DFT results

Task: estimate the r2SCAN+rVV10 result for the etch step (*NH)2(*O)Si(OH) + HCl(g) → (*NH)2SiCl(OH) + *OH (HCl breaking the Si-O back bond) on amorphous Si2N2O terminated with 1.7 NH2, 3.4 OH and 3.4 NH groups per nm² (Si site with initial bond lengths Si-O 1.62, 1.66 Å and Si-N 1.70, 1.73 Å, breaking the 1.66 Å bond, 1.18 nm² cell) (remark: one patch of a glass that a learned potential made; one site of one small amorphous model; the saddle covers only a later part of the step; the surface is metastable, as it has a lower form).
Answer: difference in outward supercell dipole between the transition state and the starting surface (TS minus surface) -0.13 e Å, Hirshfeld partial charge on the reacting oxygen in the transition state -0.19 e, Hirshfeld partial charge on the reacting silicon in the transition state 0.51 e, Hirshfeld partial charge on the reacting chlorine in the transition state -0.18 e and Hirshfeld partial charge on the reacting hydrogen in the transition state 0.17 e

Task: estimate the r2SCAN on r2SCAN+rVV10 geometries result for a C atom (bonded to 2 H, N and C; C-N 1.49 Å, C-C 1.52 Å; one of 2 alike) of intact adsorbed Zr(NEtMe)4 on bare Si(100), with buckled dimers (p(2×2)) (coverage 0.42 per nm²) (remark: partly dissociated, with a bond stretched by over 18%).
Answer: C Bader charge (ground state) 0.35 e, net Bader charge of the core-ionized carbon atom, core-hole charge included -0.76 e, ΔN_Bader of the adsorbate (core-hole state minus ground state, overestimates charge transfer) 0.20 and peak-to-peak variation of the initial-state carbon 1s shift among like atoms 0.07 eV

Task: estimate the r2SCAN on HSE06 geometries result for a W_Hf-La_Hf pair in monoclinic HfO2 (charge 0, spin 1/2, about C1 symmetry, nucleus: O with 1 W at 2.08 Å and 3 Hf at 2.18 to 2.29 Å, 2.08 Å from the atom with the most spin).
Answer: e²qQ/h for ¹⁷O -2.24 MHz and ∫(ρ↑ − ρ↓) dV over the atom's Voronoi cell 0.032 electrons

Task: estimate the harmonic transition-state theory on RPBE//rev-vdW-DF2 result for the reaction AlH(CH3)2* → AlH(CH3)* + CH3* on Al-terminated RuAl(100) precovered with 11.2 CO per nm² (1.07 nm² cell) (remark: the layer rearranges into a higher form than its reference, and a lower one may exist; an adsorbed state may be short-lived; the barrier may be too low, as DFT didn't follow the whole path).
Answer: log10(k_rev/s⁻¹) at 300 °C, per site at unit coverages 7.4

Task: estimate the HSE06 hybrid DFT result for a Zn_Al-Zn_Al pair in corundum (Al2O3) (charge +1, spin 3/2, about C1 symmetry, nucleus: O with 3 Al at 1.85 to 1.97 Å and 1 Zn at 2.07 Å, 2.69 Å from the atom with the most spin) (remark: the ground state is unsure).
Answer: l = 1 component of the spin population in the atom's PAW sphere 0.187 electrons

Task: estimate the DD-PBE0 on HSE06 geometries result for a Mg_Zr-C_O pair in monoclinic ZrO2 in P21/c (charge -1, spin 1/2, on the O site with 3 Zr at a mean 2.09 Å, about C1 symmetry, nucleus: Zr with 6 O at 2.05 to 2.29 Å and 1 C at 2.61 Å, 2.61 Å from the atom with the most spin) (remark: this charge is never the stable one; the isotropic part is numerically unsure by about 3 MHz; the isotropic part lacks core polarization).
Answer: ⁹¹Zr isotropic hyperfine coupling constant -62.9 MHz

Task: estimate the DD-PBE0 on HSE06 geometries result for a S_O-P_Si pair in alpha-quartz SiO2 (charge 0, spin 1/2, about C1 symmetry, nucleus: O with 1 P at 1.63 Å and 1 Si at 1.64 Å, 1.63 Å from the atom with the most spin) (remark: this charge is never the stable one).
Answer: isotropic hyperfine parameter a for ¹⁷O -94.7 MHz, ¹⁷O anisotropic HFCC A_aniso (A∥ = A_iso + 2A_aniso) -26.2 MHz, e²qQ/h for ¹⁷O -6.15 MHz and ∫(ρ↑ − ρ↓) dV over the atom's Voronoi cell 0.147 electrons

Task: estimate the transition-state theory on RPBE with PBEsol's prefactor result for a single Mg adatom on Ru(10-10) (remark: the same calculation in r2SCAN+rVV10 missed its lab check on barriers; the program warned about an electronic state; the slab's magnetism may be an artefact; only a scale, as the barrier is under 3 kT).
Answer: adatom hop rate per path along the easy diffusion direction at 250 °C 3.2e+11 s⁻¹ and adatom hop rate per path along the easy diffusion direction at 400 °C 5.8e+11 s⁻¹

Task: estimate the LAK on r2SCAN geometries result for an In atom (neighbours O at 2.02, 2.12, 2.15, 2.17 and 2.20 Å; nearest metal In at 3.17 Å; 2.36 Å from the defect) at an O vacancy (charge +2; the missing O was bonded to 4 In; nearest metals In at 2.2 Å, In at 2.2 Å, In at 2.4 Å, In at 2.4 Å and In at 3.0 Å) in amorphous In-Zn oxide (In:Zn = 5:1) (remark: such values missed their lab check, which had only other elements; a learned potential made the glass; the sign means little, as η is near 1).
Answer: C_Q(¹¹⁵In) 207 MHz and quadrupolar asymmetry parameter ηQ 0.92

Task: estimate the PBEsol ΔSCF on r2SCAN geometries result for a Ta atom (bonded to 6 N at 1.85 to 2.66 Å; bonded to the added N; 0.3 Å outside the electrode's outer plane) at N on O's site (2.1 Å into the amorphous HfO2 from the electrode's outer plane) in a stack of amorphous HfO2 layer between (001)-oriented TaN electrodes with an additional 4.8 oxygen atoms per square nanometre (remark: atoms' shifts narrowly missed their lab check; one small model of the interface; the stack has a lower, rebuilt form; includes a wider rearrangement of the stack).
Answer: ΔBE (Ta 4f, same atom, with defect minus without) 0.17 eV, initial-state contribution to the Ta 4f core-level shift relative to the same atom without the defect -0.14 eV and screening part of the defect-induced Ta 4f core-level shift (same atom, with vs. without the defect) 0.31 eV

Task: estimate the rev-vdW-DF2 result for RhCl(CO) on Rh(100) (remark: this method missed its lab check).
Answer: E_form (ref. Rh(s), CH4(g), H2O(g), HCl(g), H2(g)) 0.04 eV

Q: What does r2SCAN ΔSCF give for Sb on Ga's site in zinc-blende GaSb in F-43m (charge +2, atom: Ga with 4 Sb at 2.64 to 2.68 Å, 4.4 Å from the defect) (remark: such values missed their lab check, which had only other elements; one k-point can split like atoms by about 0.3 eV)?
A: The Ga 2p binding energy shift with respect to the pristine bulk is 0.42 eV, the initial-state contribution to the Ga 2p core-level shift relative to the perfect crystal is 0.43 eV and the final-state relaxation contribution to the Ga 2p BE shift from the perfect-lattice value is -0.01 eV.

Task: estimate the PBE0-D3(BJ)/SMD//B3LYP-D4 result for the conversion of HOCl and SiH2(GeH3)2 to HCl and SiH(OH)(GeH3)2 in an aqueous medium (1 M in pure H2O, no dissociation, no explicit solvent waters) (remark: checked against only a few measurements).
Answer: free-energy change ΔG from reactants to products at 25 °C -311.9 kJ/mol

Q: What does r2SCAN meta-GGA give for Re migration by the vacancy mechanism in HfC in Fm-3m (on Hf's site, paired with a vacancy of Hf) (remark: this method missed its lab check; a lower path may be missing)?
A: The activation energy of diffusion at a fixed vacancy concentration is 4.32 eV.

Q: What does HSE06 on r2SCAN+rVV10 geometries give for an antiparallel bilayer of H-WTe2 on HfS2 in AbC AcA stacking (stacking sequence read from the bottom up, capital letters denote anions, lattice-matched by strain) (remark: not checked against measurements; rough, as the gap is nearly or fully closed)?
A: The VBM at K relative to the vacuum level above is -5.047 eV, the contribution of layer 1 from the bottom to the valence band maximum is 1 %, the contribution of layer 2 from the bottom to the valence band maximum is 99 %, the CBM at M vs. vacuum (top surface) is -4.961 eV, the contribution of layer 1 from the bottom to the conduction band minimum is 99 % and the contribution of layer 2 from the bottom to the conduction band minimum is 1 %.

Task: estimate the LAK on r2SCAN geometries result for an O atom (bonded to 3 In; 3.30 Å from the defect) at interstitial H (charge +1; as a hydroxyl; nearest metals In at 2.6 Å, In at 2.6 Å, In at 2.9 Å, In at 3.4 Å and In at 3.5 Å) in amorphous oxide of In and Zn in the atomic ratio 2:1 (remark: such values missed their lab check; a learned potential made the glass).
Answer: nuclear quadrupole coupling constant C_Q of ¹⁷O 3.89 MHz